A surface Ir atom (bonded to 9 Ir, and to Ir of the adsorbate; level with the adsorbate-free surface's top heavy atom; one of 2 alike) beside intact adsorbed (1,3-cyclohexadiene)(methylcyclopentadienyl)iridium on adsorbate-free Ir (111) facet (coverage 0.98 × 10¹⁴ cm⁻²) was studied in PBEsol ΔSCF on r2SCAN+rVV10 geometries (remark: its lab check passed, but had no case like this; partly dissociated, with a bond stretched by over 18%), where its Ir 4f7/2 binding energy (referenced to the Fermi level, calibrated to one measured line) equals 60.42 eV and its Ir 4f7/2 binding energy shift relative to the substrate peak equals -0.38 eV.